LAK on r2SCAN geometries run on InGaZnO₄ in the amorphous phase, O atom (bonded to 3 In and 1 Zn; 2.73 Å from the defect) at interstitial H (charge +1; as a hydroxyl; nearest metals Ga at 2.4 Å, Ga at 2.5 Å, In at 2.5 Å, In at 2.6 Å and Zn at 3.3 Å) (remark: such values missed their lab check; a learned potential made the glass; the sign means little, as η is near 1) finished: NQCC C_Q for ¹⁷O = 1.74 MHz
DFT-r2SCAN run on indium zinc oxide (amorphous, 1 In per 5 Zn), O atom (bonded to 1 In and 3 Zn; 3.13 Å from the defect) at an O vacancy holding one H (charge -1; as H on metal; the missing O was bonded to 4 Zn; nearest metals Zn at 1.8 Å, Zn at 1.9 Å, Zn at 2.1 Å, Zn at 2.7 Å and Zn at 3.1 Å) (remark: such values missed their lab check; a learned potential made the glass; it may ionize in a larger cell; metals trap two of the electrons, and in HSE06 such forms are almost never as stable as charge +1) finished: NQCC C_Q for ¹⁷O = -1.81 MHz, asymmetry parameter η of the electric field gradient tensor = 0.62